{"compound": "Ta in place of Ti at the 180° domain wall on (100) in tetragonal PbTiO3", "system": "with a and b clamped to SrTiO3, charge +1, defect at (0.5, 0.5, 0.5) of the non-polar parent's cell, one defect per 65 Å² of wall", "method": "r2SCAN+rVV10", "shortest bond length of Ta at its most favourable position at the domain wall [angstrom]": 1.89, "Bader charge on Ta at the lowest-energy domain-wall site [e]": 2.99, "d_min(Ta) in the preferred domain [angstrom]": 1.85, "Bader atomic charge of Ta in the domain where it is most stable [e]": 2.98}
{"compound": "Ta-for-Hf substitution at the (010)-plane 180° ferroelectric domain wall in o-phase (Pca2_1) Hf0.5Zr0.5O2", "system": "tetragonal distortion in antiphase across a Pbca-like boundary, polar layers not offset, cation planes alternating along the c axis, net charge +1, defect at nonpolar parent coordinates (0, 0, 0), 53 Å² of boundary per defect", "method": "r2SCAN+rVV10", "shortest bond length of Ta at its most favourable position at the domain wall [angstrom]": 1.92, "Bader charge on Ta at the lowest-energy domain-wall site [e]": 3.04, "d_min(Ta) in the preferred domain [angstrom]": 1.92, "Bader atomic charge of Ta in the domain where it is most stable [e]": 3.04}
{"compound": "Ta in place of Ga at the 180° domain wall on (10-10) in wurtzite GaN", "system": "the zigzag inversion boundary IDB*, charge +2, one defect per 99 Å² of wall", "method": "r2SCAN+rVV10", "shortest bond length of Ta at its most favourable position at the domain wall [angstrom]": 1.93, "Bader charge on Ta at the lowest-energy domain-wall site [e]": 2.53, "d_min(Ta) in the preferred domain [angstrom]": 1.94, "Bader atomic charge of Ta in the domain where it is most stable [e]": 2.53}
{"compound": "Ta in place of Hf paired with N in place of O at the 180° domain wall on (010) in polar orthorhombic (Pca21) HfO2", "system": "with the tetragonal pattern reversed and the polar layers in register, which is locally Pbca, charge 0, defect at (0, 0, 0) and (0.25, -0.25, 0.25) of the non-polar parent's cell, 3-fold O site, one defect per 53 Å² of wall", "method": "r2SCAN+rVV10", "shortest bond length of Ta at its most favourable position at the domain wall [angstrom]": 1.90, "Bader charge on Ta at the lowest-energy domain-wall site [e]": 2.90, "shortest bond length of N at its most favourable position at the domain wall [angstrom]": 1.90, "Bader charge on N at the lowest-energy domain-wall site [e]": -1.60, "d_min(Ta) in the preferred domain [angstrom]": 1.91, "Bader atomic charge of Ta in the domain where it is most stable [e]": 2.92}